Computed values

Crystal; Case; Functional; Remark; Result
gas-phase dissociation GaH2(NHtBu)⁻ → GaH2⁻ + NHtBu; -; ωB97M-V//ωB97X-D3(BJ); "not checked against measurements; the ion is at best metastable"; dissociation energy at 0 K 2.43 eV
amorphous Ta2O5 with 4.7×10¹⁴ OH/cm²; "reaction O-[C4H12NSi]* + Hf(NMe2)4 → O-Hf(NMe2)3* + [C4H12NSi]NMe2 (Hf(NMe2)4 = tetrakis(dimethylamido)hafnium) at a full inhibitor layer of bis(dimethylamino)dimethylsilane (bound by SiMe2(NMe2)2 + H* → SiC4H12N* + C2H7N; 3.1 per nm²), less one molecule per cell,, 1.27 nm² cell, gas at 10 Pa"; transition-state theory on ωB97M-V//r2SCAN+rVV10; "not checked against measurements; from a constrained structure, not a true saddle; one patch of a glass that a learned potential made; other bonds change too; the slab has a lower form; the true top may be higher; with estimated vibrations"; log10 of the rate constant of the reaction from the adsorbed state in s⁻¹ (250 °C) -5.6
amorphous phase of In-Ga-Zn-O with 5:1:6 cation stoichiometry; "O atom (neighbours Zn at 1.88 Å (which has 4 O), Zn at 1.92 Å (4 O), In at 2.11 Å (6 O); 3.79 Å from the defect) at an O vacancy holding one H (charge -1; as H on metal; the missing O was bonded to 2 In and 2 Zn; nearest metals Zn at 1.9 Å, In at 2.1 Å, In at 2.1 Å, Zn at 2.5 Å and In at 3.2 Å)"; LAK on r2SCAN geometries; "such values missed their lab check; a learned potential made the glass; it may ionize in a larger cell; metals trap two of the electrons, and in HSE06 such forms are almost never as stable as charge +1"; "quadrupole coupling C_Q of ¹⁷O 3.68 MHz; field-gradient asymmetry η 0.19"
OH-terminated wz-CoO(0001), 5.7 bridge-bonded OH per nm², a model for cobalt's native oxide; "reaction Ru(tmm)(CO)3 → Ru(tmm)(CO)2* + CO (Ru(tmm)(CO)3 = tricarbonyl(trimethylenemethane)ruthenium) at a full inhibitor layer of acetylacetone (enol) (bound by Hacac + OH* → C5H7O2* + H2O; 2.8 per nm²), less one molecule per cell,, 1.40 nm² cell"; r2SCAN+rVV10; "not checked against measurements; from a constrained structure, not a true saddle"; "transition-state energy (relative to the separated reactants) 1.06 eV; activation barrier (from the adsorbed state) 1.76 eV; shift of the transition-state energy by the inhibitor (inhibited less uninhibited surface, each at its best site) 0.37 eV"